Computed values

## orthorhombic RaSeCl in #71
r²SCAN+rVV10 results
NN Se–Se separation: 2.42 Å
dNN(Ra–Cl): 3.20 Å

## rhombohedral CaAgSeBr in #166
r²SCAN+rVV10 results
hull distance: 20 meV per atom
cohesive energy per atom: 3.86 eV atom⁻¹
mass density: 4.84 g/cc

## monoclinic SrYNiSe₃ in #12
HSE06 hybrid DFT results
computed Eg^dir: 1.43 eV

## cubic Sr(AsF₆)₂ in #221
r2SCAN meta-GGA results
hull distance: 93 meV per atom
cohesive energy per atom: 3.84 eV atom⁻¹
mass density: 3.24 g/cc